formula; space group; case; method; remark; result
Sr3Ga3Si2SbO14; P321; Cd substituting for Ga, 16.7% Cd; r²SCAN+D4; -; "net spin moment of the cell 1 μB; largest spin moment on one atom 0.222 μB"
LiHZnCO4; Pmn21; P substituting for O (site 3 of 4), 1 in 16; r²SCAN+D4; -; "net spin moment of the cell 1 μB; largest spin moment on one atom 0.263 μB"
monoclinic WNiO4; -; W-site Ga (Ga_W), 1 in every 4 substituted; PBEsol; not the ground state; "net spin moment of the cell 5 μB; largest spin moment on one atom 1.331 μB"
ReRb2FCl5; No. 107; neutral F-site vacancy (V_F), supercell size: 36 atoms; r2SCAN; -; net spin moment of the cell 13 μB
CuAg2AsO4; No. 1; Ag-site Hg (Hg_Ag) (8-fold site), 1 in every 10 substituted; r2SCAN; -; "net spin moment of the cell 1 μB; largest spin moment on one atom 0.387 μB"
ZnCd2MgO4; No. 156; neutral Cd-site vacancy (V_Cd) (site 2 of 4), supercell size: 48 atoms; r2SCAN; doubtful: the moment doesn't fit the electron count, so bands are partly filled on this k-mesh; "net spin moment of the cell 1.741 μB; largest spin moment on one atom 0.359 μB"
PdCo2Sc3; No. 123; Co-site Al (Al_Co), 1 in every 8 substituted; r2SCAN; doubtful; net spin moment of the cell 3.363 μB
Pb3TiO5; P21; Ag substituting for Pb (site 2 of 3), 16.7% Ag; vdW-DF-cx+U; doubtful: the moment doesn't fit the electron count, so bands are partly filled on this k-mesh; "net spin moment of the cell 0.876 μB; largest spin moment on one atom 0.341 μB"
Mn2CaAs2; No. 164; As-site Bi (Bi_As), 1 in every 12 substituted; LDA; -; "net spin moment of the cell 0.052 μB; largest spin moment on one atom 4.307 μB"
MnNaRb2H6; No. 164; neutral Mn-site vacancy (V_Mn), supercell size: 60 atoms; PBEsol; -; net spin moment of the cell 13 μB
delafossite CuInO2; R-3m; Ru substituting for Cu, 1 in 7; SOGGA; -; "net spin moment of the cell 3.075 μB; largest spin moment on one atom 1.999 μB"
KTaO3; Pm-3m; Ru substituting for Ta, 1 in 8; r²SCAN+D3(BJ); -; "net spin moment of the cell 3 μB; largest spin moment on one atom 1.678 μB"
LaAl3O6; C2/c; Hf substituting for La, 1 in 4; r²SCAN+D3(BJ); -; net spin moment of the cell 1 μB
NiAs-type MgTe; P63/mmc; Ge substituting for Te, 1 in 24; LDA; -; "net spin moment of the cell 1.987 μB; largest spin moment on one atom 0.435 μB"
In2Ga3Al3N8; R3m; C substituting for N (site 1 of 8), 3.12% C; TM; doubtful; "net spin moment of the cell 0.375 μB; largest spin moment on one atom 0.091 μB"
H2MnPCO6; No. 12; Mn-site Ni (Ni_Mn), 1 in every 4 substituted; r²SCAN+rVV10; -; "net spin moment of the cell 17 μB; largest spin moment on one atom 4.497 μB"